{"formula": "GaVS₄", "sg": "Cmmm, no. 65", "case": "at 12 GPa", "xc": "GGA-PBEsol", "atomic volume [Å³/atom]": 16.4}
{"formula": "LaLuAl₂O₆", "sg": "P3̄m1, no. 164", "xc": "GGA-PBE", "directionally averaged hole effective mass (harmonic mean) [m_0]": 1.780}
{"formula": "ordered Sr₀.₅Ca₀.₅GaHF₄", "sg": "I4/mmm, no. 139", "case": "+2% biaxial strain in the (100) plane", "xc": "GGA-PBEsol", "directionally averaged hole effective mass (harmonic mean) [m_0]": 7.468, "average of the two in-plane principal stresses (tension taken as positive) [GPa]": 2.670}
{"formula": "H₂TeO₃", "sg": "P1, no. 1", "xc": "r²SCAN+D3(BJ)", "atomic volume [Å³/atom]": 10.7}
{"formula": "TiTaCo₂Si₂", "sg": "Pmn2₁, no. 31", "case": "+1.5% uniaxial strain along [001], other dimensions held", "xc": "GGA-PBEsol", "computed Eg [eV]": 0.00}
{"formula": "Ti₆BSi₂", "sg": "P6̄2m, no. 189", "xc": "GGA-PBE", "E_f [eV/atom]": -0.66}
{"formula": "WMoS3Se", "sg": "P3m1", "case": "+1.5% biaxial strain in the (0001) plane", "xc": "PBE+D3(BJ)", "cell parameter a [Å]": 3.229, "c-axis lattice parameter [Å]": 12.21, "ρ [g/cc]": 6.854, "mean nearest-neighbour distance [Å]": 2.435, "d_min(W–first shell) [Å]": 2.423, "first-shell W bond distance (max.) [Å]": 2.424}
{"formula": "Zr₃Ge₂SiN₈", "sg": "Pm, no. 6", "xc": "AM05", "atomic volume [Å³/atom]": 14.4}